Computed values

We ran r2SCAN+U on a neutral O vacancy in Co2AlO4 (Imma) and found that its change of the net moment by a vacancy is 0.00 μB. When a neutral cadmium vacancy in monoclinic CdAg4Ge2S7 (#9) is calculated with DFT-r2SCAN, the change of the net moment by a vacancy is 0.00 μB. We ran DFT-r2SCAN on a neutral tin vacancy in orthorhombic SnPtSm (#62) (remark: 4f moments left out) and found that its change of the net moment by a vacancy is 0.00 μB. When a neutral Ag vacancy in K2Ag2SnSe4 (P2/c) is calculated with r2SCAN+rVV10, the change of the net moment by a vacancy is 0.00 μB. When a neutral Nb vacancy in NbNiGe (Pnma) is calculated with DFT-PBEsol, the change of the net moment by a vacancy is 0.00 μB. We ran DFT-r2SCAN on a neutral copper vacancy in orthorhombic PtCuAsSe2 (#36) and found that its change of the net moment by a vacancy is 0.00 μB. We ran DFT-r2SCAN on a neutral oxygen vacancy in trigonal Ir2LaO6 (#162) and found that its change of the net moment by a vacancy is 0.00 μB. We ran DFT-r2SCAN on a neutral nitrogen vacancy in orthorhombic Ti3ScN4 (#65) and found that its change of the net moment by a vacancy is 0.00 μB. We ran DFT-r2SCAN on a neutral nitrogen vacancy in trigonal Mg2BaN2 (#164) and found that its change of the net moment by a vacancy is 0.00 μB. When a neutral gallium vacancy in orthorhombic GaY2Te (#63) is calculated with DFT-r2SCAN, the change of the net moment by a vacancy is 1.56 μB. When a neutral silver vacancy in tetragonal MgAg2GeTe4 (#82) is calculated with r2SCAN+rVV10, the change of the net moment by a vacancy is 0.00 μB. When a neutral C vacancy in HfZr2Al4C6 (R-3m) is calculated with DFT-r2SCAN, the change of the net moment by a vacancy is 0.00 μB. When a neutral Fe vacancy in ScFe6Ge6 (P6/mmm) is calculated with DFT-r2SCAN, the change of the net moment by a vacancy is 3.08 μB. When a neutral silver vacancy in tetragonal GaCd2AgTe4 (#121) is calculated with r2SCAN+rVV10, the change of the net moment by a vacancy is 0.00 μB. When a neutral B vacancy in Ba3(BO3)As (P63/mmc) is calculated with DFT-r2SCAN, the change of the net moment by a vacancy is 2.99 μB. We ran DFT-r2SCAN on a neutral oxygen vacancy in tetragonal Pd2La2O5 (#84) and found that its change of the net moment by a vacancy is 0.00 μB.